DFT results

With GGA-PBE, we obtain for CsTlPb<sub>2</sub>F<sub>6</sub> (R3) (+1% equibiaxial strain in (0001), other strain components zero) an E<sub>strain</sub> of 0.346 meV/atom and a mean in-plane stress σ<sub>∥</sub> (positive = tensile) of 0.641 GPa.
With GGA-PBEsol, we obtain for TlInS<sub>2</sub>-III (P6<sub>3</sub>/mmc) (+2% equibiaxial strain in (11-20), other strain components zero) an E<sub>strain</sub> of 6.010 meV/atom and a mean in-plane stress σ<sub>∥</sub> (positive = tensile) of 2.263 GPa.
Calculations on anatase TiO2 (I41/amd) (-2.4% biaxial strain in the (001) plane) with GGA-PBE yield an E<sub>strain</sub> of 11.00 meV/atom and a mean in-plane stress σ<sub>∥</sub> (positive = tensile) of -6.098 GPa.
With GGA-PBE, we obtain for calcite-type MgCO<sub>3</sub> ((11-20) plane strained biaxially by +1.5%) an E<sub>strain</sub> of 2.360 meV/atom and a mean in-plane stress σ<sub>∥</sub> (positive = tensile) of 2.950 GPa.
With PET-OMat-S (machine-learned potential), we obtain for Pb2SiGe3 (Cm) (+3.6% uniaxial strain along [001], other dimensions held) an E<sub>strain</sub> of 7.603 meV/atom and a uniaxial tensile stress (negative in compression) of 2.255 GPa.
With rigid-ion Morse (force field), we obtain for ordered Mg<sub>0.5</sub>Zn<sub>0.5</sub>GeO<sub>3</sub> (R3) (+2% equibiaxial strain in (0001), other strain components zero) an E<sub>strain</sub> of 12.38 meV/atom and a mean in-plane stress σ<sub>∥</sub> (positive = tensile) of 9.663 GPa.
With GGA-PBE, we obtain for cubic SrTiO3 (Pm-3m) (+3% uniaxial strain along [001]) an E<sub>strain</sub> of 7.989 meV/atom and a uniaxial tensile stress (negative in compression) of 6.921 GPa.
Calculations on TiMoS<sub>4</sub> (P-6m2) ((0001) plane strained biaxially by -1.5%) with PBE+D3(BJ) yield an E<sub>strain</sub> of 6.774 meV/atom and a mean in-plane stress σ<sub>∥</sub> (positive = tensile) of -3.851 GPa.